First-principles data

ωB97X-D3(BJ) run on gas-phase oxidative addition NbCp(CO)3 + SiH2Cl2 → NbH(SiHCl2)Cp(CO)3 finished: Si–H distance in the product (broken bond) = 2.60 angstrom, BO_Mayer(Si–H) of the broken bond in the product = 0.02, newly formed Nb–Si bond distance in the product = 2.58 angstrom, Mayer's bond order for the new niobium-silicon bond in the reaction product = 0.90, newly formed Nb–H bond distance in the product = 1.79 angstrom, Mayer's bond order for the new niobium-hydrogen bond in the reaction product = 0.77